Ta2IrAl3 in P63/mmc, (20-21) surface by r2SCAN -> surface energy 2.25 J/m²
RbBa2TiO4F in I4/mcm by r2SCAN -> static dielectric constant 13.4